DFT results

| Crystal | Symmetry | System | Theory | Density of electronic states g(E) within roughly 0.2 eV on either side of the Fermi level [states/eV per atom] |
|---|---|---|---|---|
| ScZrCu4Ga2 | P-6m2 | (11-20) slab, 4.2 Å slab | GGA-PBEsol | 0.662 |